Within HSE06 on r2SCAN geometries, an H atom (neighbours Ga at 1.54 Å (which has 3 O); nearest O at 2.86 and 2.87 Å) at an O vacancy holding one H (charge 0; as H on metal; the missing O was bonded to 3 Ga; nearest metals Ga at 1.6 Å, Ga at 1.8 Å, Ga at 2.3 Å, Ga at 3.3 Å and Ga at 3.7 Å) in Ga2O3 with an amorphous structure (remark: not checked against measurements; a learned potential made the glass; this form is never the stable one in HSE06) is found to have an isotropic ¹H hyperfine coupling of 88 MHz, a principal ¹H hyperfine value (smallest in size) of 85.0 MHz, a principal ¹H hyperfine value (middle in size) of 86.0 MHz and a principal ¹H hyperfine value (largest in size) of 92.0 MHz.